Relaxed structures from a DFT study of an ordered monolayer of the alcohol C10H5F17O (R-OH → RO* + H*, R = 1H,1H,2H,2H-perfluorodecyl, H* on a surface anion) on bare monoclinic HfO2(001)

They can include metastable forms, forms that only their symmetry keeps from distorting, and reference structures, such as a clean host or a free molecule. Many lattices were held, and may come from another functional. Learned potentials proposed many of the starting structures, and made any amorphous part.

A slab (10 C, 17 F, 5 H, 16 Hf and 33 O atoms), relaxed in rev-vdW-DF2 with the first 12 atoms held:
81
Lattice="5.0895 0 0 0 10.3684 0 0 0 42" pbc="T T F"
O 4.043 3.686 1
O 4.043 8.87 1
O 1.29 1.035 1.263
O 1.29 6.219 1.263
Hf 2.806 4.949 1.895
Hf 2.806 10.133 1.895
Hf 0.106 2.399 2.099
Hf 0.106 7.583 2.099
O 1.55 3.67 2.667
O 1.55 8.854 2.667
O 3.633 1.3 2.998
O 3.633 6.484 2.998
O 3.935 3.968 3.57
O 3.928 9.153 3.591
O 0.867 1.599 3.999
O 0.869 6.79 4
Hf 2.483 2.798 4.459
Hf 2.468 7.997 4.474
Hf 4.744 0.227 4.836
Hf 4.744 5.409 4.823
O 1.247 4.178 5.271
O 1.234 9.358 5.306
O 3.18 1.292 5.735
O 3.181 6.489 5.743
O 3.627 3.84 6.144
O 3.582 9.021 6.2
O 0.456 0.989 6.684
O 0.431 6.156 6.693
Hf 2.07 4.933 7.082
Hf 2.061 10.143 7.116
Hf 4.384 2.429 7.487
Hf 4.284 7.535 7.501
O 0.924 3.538 7.939
O 0.748 8.824 7.955
O 2.86 1.291 8.367
O 2.748 6.418 8.377
O 3.254 3.919 8.765
O 3.11 9.089 8.879
O 0.144 1.637 9.393
O 5.078 6.78 9.367
Hf 1.847 2.693 9.817
Hf 1.49 8.023 9.821
Hf 4.038 0.186 10.006
Hf 3.743 5.454 10.083
O 0.491 4.276 10.56
O 0.353 9.34 10.765
O 2.685 1.219 10.962
O 2.519 6.757 10.962
H 1.067 4.797 11.16
O 2.934 3.914 11.317
F 4.66 6.047 12.59
H 4.329 3.255 12.707
C 3.262 3.55 12.657
H 2.67 2.664 12.937
H 2.059 5.233 13.272
C 2.947 4.694 13.627
F 0.116 8.478 13.65
C 4.063 5.695 13.815
F 2.552 7.518 13.78
F 3.323 10.093 14.302
C 3.563 6.989 14.529
H 2.715 4.296 14.626
F 5.088 5.155 14.567
C 4.579 8.14 14.809
F 0.78 0.396 15.272
C 3.883 9.445 15.364
F 3.633 2.036 15.486
F 3.055 6.563 15.732
F 0.411 7.686 15.711
C 4.841 0.069 16.113
F 2.9 9.091 16.243
F 0.885 2.921 16.409
C 4.151 1.398 16.582
F 3.483 4.207 17.11
F 0.243 9.812 17.22
C 5.086 2.416 17.317
F 3.133 1.08 17.434
C 4.339 3.625 17.979
F 0.681 1.792 18.316
F 0.17 4.538 18.359
F 3.649 3.226 19.068
